Simulation summary

| Compound | Symmetry | Case | Method | Remark | Result |
|---|---|---|---|---|---|
| monoclinic Al$_{5}$GaIn$_{2}$S$_{4}$Se$_{4}$ | Cm | - | r²SCAN+D3(BJ) | doubtful | CBM effective mass 0.50 m₀ |
| tetragonal As$_{4}$Ga$_{2}$MgSn | I$\bar{4}$2m | substitutional Al on the Ga site, 1/8 substitution | GGA-PBEsol | - | substitution energy E$_{sub}$ -0.27 eV |
| orthorhombic AlInPSb | Pmm2 | substitutional Cd on the In site (site 3 of 3), 1/6 substitution | DD-r²SCANH | doubtful | net μ$_{spin}$ per cell 0.000 μ_B; maximum spin magnetic moment on a single atom 0.000 μ_B |
| tetragonal Mg$_{2}$N$_{2}$Zn(110) | I4/mmm | 6.6 Å thick film | HSE03 | - | ionization potential (IP) 4.81 eV |
| hexagonal Al$_{6}$CoSi$_{2}$ | P$\bar{6}$2m | substitutional Ge on the Si site, Ge doping level: 25% | r²SCAN | - | lattice parameter along the a axis 6.565 Å; lattice parameter c 3.681 Å; mean dopant-site bond length (CN = 9) 2.719 Å; ΔV/V (per-atom volumes) 0.956 % |
| tetragonal GaIn$_{3}$Mg$_{4}$(110) | P4/mmm | 11.3 Å thick film | r²SCAN | - | electron work function 4.00 eV |
| rhombohedral FeNi$_{3}$Pt$_{3}$(11$\bar{2}$0) | R3m | 4.0 Å thick film | r²SCAN | - | average nearest-neighbor distance 2.428 Å; vertical distance between the film's topmost and bottommost nuclei 2.613 Å; minimum atomic pair distance r$_{min}$ 2.242 Å |
| Co$_{2}$NiW | - | (100)-oriented film, ~9 Å slab cut parallel to {110} of the tetragonal parent structure, with Pt occupying the outermost Co sites | HSE | - | electronic DOS in a window of about ±0.2 eV centered on the Fermi energy 0.568 states/eV per atom |
| tetragonal Ir$_{3}$Pt(100) | I4/mmm | 7.7 Å thick film | r²SCAN+SOC | doubtful: it includes the strain energy of another functional's geometry | surface energy per unit area 2.77 J m-2 |
| triclinic C$_{6}$Nb$_{4}$TaTi | P1 | neutral C vacancy (next to 5 Nb and 1 Ta), periodic cell with 36 atoms | r²SCAN | - | electronic DOS in a window of about ±0.4 eV centered on the Fermi energy 0.327 states/eV per atom |
| tetragonal InSr$_{4}$Zn | P4/mmm | - | r²SCAN+SOC | - | computed electronic band gap 0.00 eV |
| hexagonal AsC$_{2}$SiTi$_{4}$ | P$\bar{6}$m2 | - | vdW-DF3-opt1 | doubtful: it includes the strain energy of another functional's geometry | formation energy -0.93 eV per atom |
| orthorhombic Ba$_{3}$OSi(001) | Pnma | 3.7 Å thick film | HSE | - | average nearest-neighbor distance 2.705 Å; vertical distance between the film's topmost and bottommost nuclei 2.207 Å; minimum atomic pair distance r$_{min}$ 2.508 Å |
| trigonal Hf$_{2}$PtS$_{4}$Se$_{2}$ | P3m1 | - | BEEF-vdW | - | second-order elastic constant C$_{13}$ 5.80 GPa; second-order elastic constant C$_{33}$ 17.46 GPa; second-order elastic constant C$_{44}$ 3.85 GPa; ν$_{H}$ 0.239 |
| tetragonal YZn$_{2}$Zr | P4/mmm | - | LDA | - | electronic DOS in a window of about ±0.2 eV centered on the Fermi energy 0.885 states/eV per atom; mean magnitude of the group velocity on the Fermi surface 2.232 10⁵ m/s |
| tetragonal Ru$_{5}$SiTi$_{4}$(110) | P4/mmm | 8.6 Å thick film | r²SCAN | - | surface energy per unit area 2.53 J m-2 |
| LaNi2In | R-3m | (11-20) surface, 8.8 Å film | r²SCAN | - | surface energy per unit area 1.20 J m-2 |
| 2H-Au | - | Zn at a substitutional site, 1/36 substitution | optB86b-vdW | - | electronic DOS in a window of about ±0.4 eV centered on the Fermi energy 0.316 states/eV per atom |
| monoclinic Al$_{5}$AsN$_{4}$ | Cm | substitutional C on the N site (site 1 of 2), 1/12 substitution | optB86b-vdW | - | electronic DOS in a window of about ±0.4 eV centered on the Fermi energy 0.047 states/eV per atom |
| tetragonal CaMg$_{14}$Zr | P4/mmm | neutral Mg vacancy (site 2 of 5), 32-atom supercell, elemental reference states | r²SCAN-L | doubtful: it includes the strain energy of another functional's geometry | ΔE$_{f}$ 0.91 eV |
| monoclinic La$_{5}$P$_{4}$Sb | C2/m | neutral La vacancy (next to 6 P), 30-atom supercell, elemental reference states | GGA-PBEsol | - | ΔE$_{f}$ 6.93 eV |
| hexagonal Ba$_{3}$Ga$_{2}$In$_{3}$ | P6$_{3}$/mmc | neutral Ga vacancy, 32-atom supercell, elemental reference states | PET-OMAD-S (machine-learned potential) | - | ΔE$_{f}$ 1.10 eV |
| monoclinic As$_{2}$Rh$_{2}$Sr(110) | P2$_{1}$/c | 7.8 Å thick film | rev-vdW-DF2 | - | computed electronic band gap 0.00 eV |
| trigonal Br$_{6}$CsMnY(11$\bar{2}$0) | P312 | 14.0 Å thick film | HISS | - | maximum spin magnetic moment on a single atom 4.705 μ_B |